First-principles data

| Compound | Space group | Case | Theory | Remark | Result | expt. |
|---|---|---|---|---|---|---|
| chalcopyrite LiGaTe2 | #122 | - | HSE | - | computed band gap 2.52 eV | band gap = 2.41 eV (chalcopyrite, single crystal, 298 K) |
| WCo2B4 | #71 | - | linear response in r2SCAN | - | electron-phonon coupling λ in r2SCAN 0.16 | - |
| La2Ce2O7 | #227 | - | r2SCAN+rVV10 | - | density 6.41 g/cm³; energy above competing phases 28 meV/atom; cohesive energy 7.10 eV/atom | - |
| ZrHSe | #8 | - | r2SCAN+rVV10 | - | net magnetic moment 0.00 μB per atom | - |
| Ni4Zn3Si | #123 | - | phonons alone in PBEsol, at 300 K | - | mean free path of electrons at 300 K 15.3 nm | - |
| KAlTi3O8 | #8 | - | r²SCAN | - | computed band gap 3.06 eV | - |
| Ca3Fe2Re2O12 | #1 | - | r²SCAN | - | volume 11.7 Å³ per atom | - |
| Al3Ge | Pm-3m | - | r²SCAN | - | density 3.86 g/cm³; energy above competing phases 170 meV/atom; cohesive energy 3.49 eV/atom; states at Fermi level 0.36 per eV per atom | - |
| LiSiB | #186 | - | r2SCAN+rVV10 | - | highest vibration at Γ, without the longitudinal shift 647 cm⁻¹; scattering efficiency of the strongest Raman line between 700 and 1400 cm⁻¹ 0.0 10⁻⁹ per cm and steradian; scattering efficiency of all the Raman lines between 700 and 1400 cm⁻¹, longitudinal ones aside 0.0 10⁻⁹ per cm and steradian | - |
| BaPdSi3 | I4mm | - | r²SCAN | - | net magnetic moment 0.00 μB per atom | - |
| Rb3Ag2F6 | #15 | - | r²SCAN | - | formation energy -2.19 eV per atom | - |
| MgAu3 | Pm-3m | - | r²SCAN | - | bulk modulus 127 GPa | - |
| Th2Hg | #140 | (112) facet | r2SCAN+rVV10 | - | surface energy 1.33 J/m² | - |
| RbCO2N4 | #15 | - | G0W0 with spin-orbit coupling | - | computed band gap 4.18 eV | - |
| Mn4Fe2Ga3 | #12 | (11-6) facet | r²SCAN | - | work function 4.53 eV | - |
| ErFeIr | #74 | - | r2SCAN, with independent particles | - | film's extinction coefficient k at 193 nm 1.90; film's refractive index n at 193 nm 1.53; thickness for an optical density of 3 at 193 nm 57 nm | - |
| CaLu2Co9 | #166 | (10-11) facet | r²SCAN | - | surface energy 1.69 J/m² | - |
| Sr3Be2O5 | #14 | - | DD-r2SCANH with spin-orbit coupling | - | excess of the least direct gap over the band gap by DD-r2SCANH 0.07 eV | - |
| SiS2 | #14 | - | HSE | - | computed band gap 4.13 eV | - |
| CuIn3Se5 | P1 | - | r²SCAN | - | volume 27.4 Å³ per atom | - |
| ordered CdTe0.25S0.75 | #215 | - | DD-r2SCANH with spin-orbit coupling | - | excess of the least direct gap over the band gap by DD-r2SCANH 0.00 eV | - |
| Cr8Tc | #139 | - | r²SCAN | - | bulk modulus 131 GPa | - |
| Au2SiTe2Se | #44 | - | r2SCAN+rVV10 | - | net magnetic moment 0.00 μB per atom | - |
| Ta3SiN | #63 | - | r2SCAN, for the best-conducting or the mean polarisation | above a zero of ε1 at 2.04 eV that is too damped to count | energy of the lowest plasmon for the best-conducting or the mean polarisation 21.71 eV | - |
| RbIF4 | #140 | - | r2SCAN+rVV10 | - | density 3.92 g/cm³; energy above competing phases 17 meV/atom; cohesive energy 3.03 eV/atom | - |
| TiO | #225 | - | GGA-PBEsol | - | net magnetic moment 0.00 μB per atom | - |
| Th3In | #221 | (110) facet | r2SCAN+rVV10 | - | work function 3.51 eV | - |
| Ba3Lu2O6 | #139 | - | HSE | - | formation energy -3.06 eV per atom | - |
| SrCaCd2O4 | #166 | - | r²SCAN | - | computed band gap 2.38 eV | - |
| Ca4Nb2O9 | #14 | - | HSE | without LO-TO splitting | highest zone-center phonon frequency 815 cm⁻¹ | - |
| CdAlAsSe | R3m | - | r2SCAN+rVV10 | - | formation energy -0.66 eV per atom | - |
| BaPd2In | #59 | - | r²SCAN | - | volume 25.9 Å³ per atom | - |